{"formula": "B-tantalum pentoxide", "case": "manganese substituting for tantalum", "xc": "r2SCAN with HSE06 band edges", "remark": "this method missed its lab check", "lowest value of q among the stable charge states [e]": -3}
{"formula": "gaseous NbCl2⁻", "case": "triplet, anion of: niobium dichloride", "xc": "B2GP-PLYP-D3(BJ)//ωB97X-D3(BJ)", "remark": "the singlet is spin-contaminated, so the true gap is probably about twice this; a ground state's spin is unsure", "singlet–triplet electronic energy gap (E_S − E_T) [eV]": 0.23}
{"formula": "Ru(Me-amd)2(CO) adsorbed on Ru(10-15)", "case": "Me-amd: N,N'-dimethylacetamidinate", "xc": "rev-vdW-DF2", "remark": "some starts fell apart, so it may be short-lived", "internal Ru-C bond length of the adsorbate [Å]": 2.00, "internal C-O bond length of the adsorbate [Å]": 1.21}
{"formula": "solid Cu", "sg": "Fm-3m", "case": "etch reaction Cu(s) + 2 HCOOH(g) → Cu(HCOO)2(g) + H2(g)", "xc": "r2SCAN+rVV10", "ΔE_overall per atom removed [eV]": 1.66}